Calculated properties

Within r²SCAN, Hf2TiN (P63/mmc) (remark: the magnetic order is undecided) is found to have a site magnetic moment (max.) of 0.20 μB, a spontaneous magnetization of 0.00 T, an absolute DOS spin polarization at EF of 0.00 % and a magnetic energy difference ΔE = E_other − EFM (lowest-energy other order) of -1 meV per magnetic atom. Within r²SCAN, Nd6Cu16Al7 (Fm-3m) is found to have a bulk modulus K of 89 GPa.